At the HSE06 ΔSCF level, a Ga atom (bonded to 2 O at 1.81 to 1.85 Å, 1 N at 2.20 Å and 1 Si at 2.48 Å; 1.3 Å from the defect's centre; 1.4 Å into the amorphous SiO2 from the interface at the N face (000-1) of GaN) at an O vacancy (charge 0; 1.7 Å into the amorphous SiO2 from the interface at the N face (000-1) of GaN) in a stack of SiO2/GaN stack with interfaces on the polar GaN faces (remark: atoms' shifts narrowly missed their lab check; one small model of the interface) shows a core-level Ga 2p binding-energy shift (relative to the same atom without the defect) of -0.03 eV. At the HSE06 ΔSCF level, a Ga atom (bonded to 3 O at 1.91 to 2.00 Å and 1 In at 2.96 Å; 1.6 Å from the defect's centre; 6.6 Å into the amorphous InGaZnO4 from the other interface) at an O vacancy (charge 0; 6.5 Å into the amorphous InGaZnO4 from the interface) in a stack of amorphous HfO2 film on amorphous InGaZnO4 (remark: atoms' shifts narrowly missed their lab check; one small model of the interface) shows a core-level Ga 2p binding-energy shift (relative to the mean line inside the amorphous InGaZnO4 without the defect) of -0.18 eV. At the HSE06 ΔSCF level, a Ga atom (bonded to 1 H at 1.82 Å and 4 N at 1.97 to 2.03 Å; bonded to the added H; 1.6 Å into the GaN from the interface at the N face (000-1) of GaN) at interstitial H (charge -1; 2.3 Å into the GaN from the interface at the N face (000-1) of GaN) in a stack of pseudomorphic Al0.25Ga0.75N on GaN(0001) (remark: atoms' shifts narrowly missed their lab check; one small model of the interface; the alloy is an ordered stand-in) shows a core-level Ga 2p binding-energy shift (relative to the mean line inside the GaN without the defect) of -0.74 eV. At the LAK ΔSCF on r2SCAN geometries level, a Ga atom (neighbours O at 1.78, 1.82, 1.86 and 1.87 Å; nearest metal In at 3.04 Å) in amorphous In-Ga oxide (In:Ga = 1:2) (defect-free, quenched sample 8) (remark: not checked against measurements; a learned potential made the glass) shows a core-level Ga 2p binding-energy shift (relative to its element's mean in the defect-free film) of -0.47 eV. According to r2SCAN ΔSCF, a Ga atom (neighbours O at 1.84, 1.85, 1.90 and 1.91 Å; nearest metal In at 2.96 Å) in amorphous 10:1:1 indium-gallium-zinc oxide (defect-free quenched configuration #7) (remark: not checked against measurements; a learned potential made the glass) has a core-level Ga 2p binding-energy shift (relative to its element's mean in the defect-free film) of 0.13 eV. At the r2SCAN ΔSCF level, a Ga atom (neighbours O at 1.90, 1.91, 1.97 and 2.02 Å; H at 1.72 Å; nearest metal Ga at 3.11 Å; 1.72 Å from the defect) at an O vacancy with one H 4.4 Å away (charge +1; as H on metal; the missing O was bonded to 1 In and 2 Ga; the metals nearest to the vacant site are Ga at 2.1 Å, Ga at 2.5 Å, In at 2.7 Å, In at 3.1 Å and Ga at 3.2 Å) in amorphous In-Ga mixed oxide with a molar In-to-Ga ratio of 2:1 (remark: not checked against measurements; a learned potential made the glass; without the cell's charged background, about 0.2 eV higher per unit of positive charge) shows a core-level Ga 2p binding-energy shift (relative to its element's mean in the defect-free film) of 0.01 eV. At the r2SCAN ΔSCF level, a Ga atom (neighbours O at 1.83, 1.85 and 1.96 Å; H at 1.59 Å; nearest metal Ga at 2.86 Å; 1.59 Å from the defect) at an O vacancy holding two H (charge +2; as one H on metal and a hydroxyl; the missing O was bonded to 1 In and 2 Ga; nearest metals Ga at 1.8 Å, In at 2.2 Å, Ga at 2.5 Å, Ga at 3.4 Å and Ga at 3.8 Å) in amorphous 2:3:1 indium-gallium-zinc oxide (remark: not checked against measurements; a learned potential made the glass; without the cell's charged background, about 0.2 eV higher per unit of positive charge) shows a core-level Ga 2p binding-energy shift (relative to its element's mean in the defect-free film) of 0.51 eV. At the r2SCAN ΔSCF level, interstitial Au in wurtzite GaN [P63mc] (charge +1, atom: Ga with 3 N at 1.87 to 2.05 Å, 1 Au at 2.26 Å and 2 Ga at 2.53 Å, part of the defect) (remark: such values missed their lab check, which had only other elements) shows a core-level Ga 2p binding-energy shift (relative to the perfect crystal) of 1.19 eV, an initial-state part of the Ga 2p shift (relative to the perfect crystal) of 1.52 eV and a final-state (screening) part of the Ga 2p shift (relative to the perfect crystal) of -0.33 eV. According to LAK ΔSCF on r2SCAN geometries, a Ga atom (with a share of the trapped electrons; neighbours O at 1.86, 1.88 and 2.12 Å; nearest metal Ga at 2.37 Å; 1.75 Å from the defect) at an O vacancy with one H 3.0 Å away (charge -1; as H on metal; the missing O was bonded to 3 Ga; the metals nearest to the vacant site are Ga at 1.0 Å, Ga at 1.8 Å, Ga at 2.5 Å, Ga at 3.0 Å and Ga at 3.2 Å) in Ga2O3 with an amorphous structure (remark: not checked against measurements; a learned potential made the glass; metals trap two of the electrons; includes a lasting rearrangement of the glass; without the cell's charged background, about 0.2 eV higher per unit of positive charge) has a core-level Ga 2p binding-energy shift (relative to its element's mean in the defect-free film) of -0.36 eV. At the r2SCAN ΔSCF level, a Ga atom (with a share of the trapped electrons; neighbours O at 1.86, 1.88 and 2.03 Å; nearest metal Ga at 2.55 Å; 1.73 Å from the defect) at an O vacancy holding one H (charge -1; as H on metal; the missing O was bonded to 3 Ga; nearest metals Ga at 1.6 Å, Ga at 1.7 Å, Ga at 2.2 Å, Zn at 3.3 Å and Ga at 3.5 Å) in amorphous Ga-Zn mixed oxide with a molar Ga-to-Zn ratio of 2:1 (remark: not checked against measurements; a learned potential made the glass; metals trap two of the electrons; without the cell's charged background, about 0.2 eV higher per unit of positive charge) shows a core-level Ga 2p binding-energy shift (relative to its element's mean in the defect-free film) of -0.44 eV. At the LAK ΔSCF on r2SCAN geometries level, a Ga atom (with a share of the trapped electrons; neighbours O at 1.87, 1.91 and 1.93 Å; nearest metal Zn at 2.51 Å; 1.66 Å from the defect) at an O vacancy (charge 0; the missing O was bonded to 1 Ga and 3 Zn; nearest metals Zn at 1.4 Å, Ga at 1.7 Å, Zn at 1.9 Å, Zn at 2.4 Å and Zn at 3.4 Å) in amorphous Ga-Zn mixed oxide with a molar Ga-to-Zn ratio of 1:2 (remark: not checked against measurements; a learned potential made the glass) shows a core-level Ga 2p binding-energy shift (relative to its element's mean in the defect-free film) of -0.55 eV. At the r2SCAN ΔSCF level, a Ga atom (neighbours O at 1.85, 1.87, 1.92, 1.96 and 2.07 Å; nearest metal Ga at 2.89 Å) in amorphous Ga-Zn oxide (Ga:Zn = 5:1) (defect-free, quenched sample 6) (remark: not checked against measurements; a learned potential made the glass) shows a core-level Ga 2p binding-energy shift (relative to its element's mean in the defect-free film) of -0.36 eV. At the r2SCAN ΔSCF level, the metal atom (of those within 4 Å) whose 1s level changes most at interstitial H (charge +1) in amorphous 1:2:1 indium-gallium-zinc oxide (remark: not checked against measurements; a learned potential made the glass; without the cell's charged background, about 0.2 eV higher per unit of positive charge; some sites include a lasting rearrangement of the glass) shows a core-level Ga 2p binding-energy shift (relative to its element's mean in the defect-free film, mean over 9 sites where that is Ga) of 0.19 eV, a core-level Ga 2p binding-energy shift (relative to its element's mean in the defect-free film, lowest of 9 sites where that is Ga) of -0.23 eV, a core-level Ga 2p binding-energy shift (relative to its element's mean in the defect-free film, highest of 9 sites where that is Ga) of 0.84 eV, a core-level Ga 2p binding-energy shift (relative to its element's mean in the defect-free film, mean over the 5 sites where it's bonded to 4 O) of 0.18 eV, a core-level Ga 2p binding-energy shift (relative to its element's mean in the defect-free film, mean over the 4 sites where it's bonded to 5 O) of 0.20 eV and a core-level In 3d binding-energy shift (relative to its element's mean in the defect-free film, mean over 10 sites where that is In) of 0.45 eV. At the r2SCAN ΔSCF level, a Ga-on-Zr substitution adjacent to an O vacancy in monoclinic zirconia [P21/c] (charge -3, on the O site with 3 Zr at 2.05 to 2.16 Å, atom: Ga with 2 O at 1.89 to 2.46 Å and 1 Zr at 2.75 Å, part of the defect) (remark: such values missed their lab check, which had only other elements) shows a core-level Ga 2p binding-energy shift (relative to Ga on Zr's site at charge -1) of -1.43 eV, an initial-state part of the Ga 2p shift (relative to Ga on Zr's site at charge -1) of -0.48 eV and a final-state (screening) part of the Ga 2p shift (relative to Ga on Zr's site at charge -1) of -0.95 eV. At the r2SCAN ΔSCF level, a Ga atom (neighbours O at 1.89, 1.89, 1.91 and 1.99 Å; H at 1.86 Å; nearest metal In at 3.10 Å; 1.86 Å from the defect) at an O vacancy holding two H (charge +2; as one H on metal and a hydroxyl; the missing O was bonded to 3 In and 1 Ga; nearest metals Ga at 2.0 Å, In at 2.1 Å, In at 2.2 Å, In at 2.4 Å and In at 3.6 Å) in amorphous In-Ga mixed oxide with a molar In-to-Ga ratio of 3:1 (remark: not checked against measurements; a learned potential made the glass; without the cell's charged background, about 0.2 eV higher per unit of positive charge) shows a core-level Ga 2p binding-energy shift (relative to its element's mean in the defect-free film) of 0.28 eV. According to LAK ΔSCF on r2SCAN geometries, a metal with a share of the trapped electrons at an O vacancy holding one H (charge -1; with two electrons trapped on metals) in amorphous 3:1:1 indium-gallium-zinc oxide (remark: not checked against measurements; a learned potential made the glass; without the cell's charged background, about 0.2 eV higher per unit of positive charge; most sites may ionize in a larger cell; some sites aren't minima in HSE06; some sites include a lasting rearrangement of the glass; most sites are probably less stable than at charge +1) has a core-level Ga 2p binding-energy shift (relative to its element's mean in the defect-free film, mean over 14 sites where that is Ga) of -0.50 eV, a core-level Ga 2p binding-energy shift (relative to its element's mean in the defect-free film, lowest of 14 sites where that is Ga) of -0.98 eV and a core-level Ga 2p binding-energy shift (relative to its element's mean in the defect-free film, highest of 14 sites where that is Ga) of 0.07 eV. At the PBEsol ΔSCF on r2SCAN geometries level, a Ga-on-Ti substitution adjacent to a Ga-on-Ti substitution in rutile (titanium dioxide) (charge -2, atom: Ga with 6 O at 1.95 to 1.99 Å, part of the defect) (remark: such values missed their lab check, which had only other elements) shows a core-level Ga 2p binding-energy shift (relative to Ga on Ti's site at charge -1) of -0.03 eV. At the HSE06 ΔSCF level, a Ga atom (bonded to 4 O at 1.81 to 1.89 Å; 2.4 Å from the defect's centre; 0.4 Å into the amorphous InGa3Zn2O8 from the interface) at an O vacancy (charge +2; 0.2 Å into the amorphous InGa3Zn2O8 from the interface) in a stack of amorphous Al2O3 film on amorphous InGa3Zn2O8 (remark: atoms' shifts narrowly missed their lab check; one small model of the interface; includes a wider rearrangement of the stack) shows a core-level Ga 2p binding-energy shift (relative to the mean line inside the amorphous InGa3Zn2O8 without the defect) of 0.60 eV. At the r2SCAN ΔSCF on HSE06 geometries level, a Ga atom (bonded to 4 N at 1.93 to 2.01 Å; 2.0 Å from the defect's centre; 1.5 Å into the GaN from the interface at the N face (000-1) of GaN) at an N dangling bond (backed by three Ga) (charge +1; 0.9 Å into the GaN from the interface at the N face (000-1) of GaN) in a stack of HfO2 on (0001) GaN (remark: atoms' shifts narrowly missed their lab check; one small model of the interface; the defect has rebonded away from its first site) shows a core-level Ga 2p binding-energy shift (relative to the same atom without the defect) of 0.18 eV. At the PBEsol ΔSCF on HSE06 geometries level, a Ga atom (bonded to 3 O at 1.84 to 1.97 Å; 1.5 Å from the defect's centre; 3.8 Å into the amorphous InGaZn4O7 from the interface) at an O vacancy (charge 0; 2.7 Å into the amorphous InGaZn4O7 from the interface) in a stack of amorphous HfO2 film on amorphous InGaZn4O7 (remark: atoms' shifts narrowly missed their lab check; one small model of the interface) shows a core-level Ga 2p binding-energy shift (relative to the same atom without the defect) of -0.25 eV, an initial-state part of the Ga 2p shift (relative to the same atom without the defect) of 0.45 eV and a final-state (screening) part of the Ga 2p shift (relative to the same atom without the defect) of -0.70 eV. According to HSE06 ΔSCF on r2SCAN geometries, a Ga atom (neighbours O at 1.82, 1.85 and 1.86 Å; H at 1.65 Å; nearest metal Zn at 3.03 Å; 1.65 Å from the defect) at an O vacancy holding one H (charge +1; as H on metal; the missing O was bonded to 2 Ga and 1 Zn; nearest metals Zn at 1.9 Å, Ga at 2.0 Å, Ga at 3.1 Å, Zn at 3.3 Å and Zn at 3.5 Å) in amorphous Ga-Zn mixed oxide with a molar Ga-to-Zn ratio of 1:1 (remark: not checked against measurements; a learned potential made the glass; without the cell's charged background, about 0.2 eV higher per unit of positive charge) has a core-level Ga 2p binding-energy shift (relative to its element's mean in the defect-free film) of 0.08 eV. According to LAK ΔSCF on r2SCAN geometries, a Ga atom (with a share of the trapped electrons; neighbours O at 1.91, 1.94 and 1.95 Å; nearest metal Ga at 2.43 Å; 1.55 Å from the defect) at an O vacancy with one H 2.9 Å away (charge -1; as H on metal; the missing O was bonded to 4 Ga; the metals nearest to the vacant site are Ga at 1.4 Å, Ga at 1.5 Å, Ga at 2.4 Å, Ga at 3.5 Å and Ga at 3.8 Å) in amorphous In-Ga oxide (In:Ga = 1:5) (remark: not checked against measurements; a learned potential made the glass; metals trap two of the electrons, and in HSE06 such forms are almost never as stable as charge +1; without the cell's charged background, about 0.2 eV higher per unit of positive charge) has a core-level Ga 2p binding-energy shift (relative to its element's mean in the defect-free film) of -0.32 eV. According to HSE06 ΔSCF, a Ga atom (bonded to 4 O at 1.85 to 1.89 Å and 1 F at 2.17 Å; bonded to the added F; 3.6 Å into the amorphous In3GaZn2O8 from the interface) at an O vacancy with added F (charge +1; 2.8 Å into the amorphous In3GaZn2O8 from the interface) in a stack of amorphous HfO2 film on amorphous In3GaZn2O8 (remark: atoms' shifts narrowly missed their lab check; one small model of the interface) has a core-level Ga 2p binding-energy shift (relative to the mean line inside the amorphous In3GaZn2O8 without the defect) of 0.76 eV. At the r2SCAN ΔSCF level, a Ga atom (neighbours O at 1.86, 1.87 and 1.90 Å; H at 1.61 Å; nearest metal Ga at 3.18 Å; 1.61 Å from the defect) at an O vacancy holding one H (charge +1; as H on metal; the missing O was bonded to 3 In and 1 Ga; nearest metals Ga at 1.9 Å, In at 2.3 Å, In at 2.6 Å, In at 2.7 Å and Ga at 3.6 Å) in amorphous In-Ga mixed oxide with a molar In-to-Ga ratio of 1:1 (remark: not checked against measurements; a learned potential made the glass; without the cell's charged background, about 0.2 eV higher per unit of positive charge) shows a core-level Ga 2p binding-energy shift (relative to its element's mean in the defect-free film) of 0.82 eV. According to r2SCAN ΔSCF, an Al-on-Hf substitution adjacent to a Ga-on-Hf substitution in ordered Hf0.5Zr0.5O2 [Pc] (polar orthorhombic phase, Hf and Zr in alternate (001) planes, charge -2, atom: Ga with 6 O at 1.94 to 2.28 Å, part of the defect) (remark: such values missed their lab check, which had only other elements) has a core-level Ga 2p binding-energy shift (relative to Ga on Hf's site at charge -1) of -0.18 eV, an initial-state part of the Ga 2p shift (relative to Ga on Hf's site at charge -1) of -0.19 eV and a final-state (screening) part of the Ga 2p shift (relative to Ga on Hf's site at charge -1) of 0.01 eV. At the r2SCAN ΔSCF on HSE06 geometries level, a Ga atom (bonded to 4 O at 1.76 to 1.89 Å; 2.8 Å from the defect's centre; 2.0 Å into the amorphous InGa3Zn2O8 from the interface) at an O vacancy with added F (charge +1; 1.1 Å into the amorphous InGa3Zn2O8 from the interface) in a stack of amorphous HfO2 film on amorphous InGa3Zn2O8 (remark: atoms' shifts narrowly missed their lab check; one small model of the interface; includes a wider rearrangement of the stack) shows a core-level Ga 2p binding-energy shift (relative to the same atom without the defect) of 0.27 eV. At the LAK ΔSCF on r2SCAN geometries level, a Ga atom (with a share of the trapped electrons; neighbours O at 1.88, 1.90 and 1.91 Å; nearest metal Ga at 2.44 Å; 2.62 Å from the defect) at an O vacancy holding one H (charge -1; as H on metal; the missing O was bonded to 1 In, 2 Ga and 1 Zn; nearest metals Ga at 1.7 Å, Zn at 2.1 Å, In at 2.3 Å, Ga at 2.6 Å and Ga at 3.4 Å) in amorphous 1:4:1 indium-gallium-zinc oxide (remark: not checked against measurements; a learned potential made the glass; metals trap two of the electrons, and in HSE06 such forms are almost never as stable as charge +1; includes a lasting rearrangement of the glass; without the cell's charged background, about 0.2 eV higher per unit of positive charge) shows a core-level Ga 2p binding-energy shift (relative to its element's mean in the defect-free film) of -0.36 eV. At the HSE06 ΔSCF level, a Ga atom (bonded to 3 N at 1.87 to 1.89 Å and 1 H at 1.95 Å; bonded to the added H; 3.3 Å into the GaN from the interface at the N face (000-1) of GaN) at interstitial H (charge +1; 5.2 Å into the GaN from the interface at the N face (000-1) of GaN) in a stack of Si3N4 on the polar faces of GaN (remark: atoms' shifts narrowly missed their lab check; one small model of the interface) shows a core-level Ga 2p binding-energy shift (relative to the mean line inside the GaN without the defect) of 1.35 eV. According to r2SCAN ΔSCF, a S-on-As substitution adjacent to a H interstitial defect in GaAs (gallium arsenide) (charge 0, atom: Ga with 1 H at 1.61 Å and 3 As at 2.42 Å, 1.6 Å from the defect) (remark: such values missed their lab check, which had only other elements; one k-point can split like atoms by about 0.3 eV) has a core-level Ga 2p binding-energy shift (relative to the perfect crystal) of -0.45 eV, an initial-state part of the Ga 2p shift (relative to the perfect crystal) of -0.43 eV and a final-state (screening) part of the Ga 2p shift (relative to the perfect crystal) of -0.02 eV.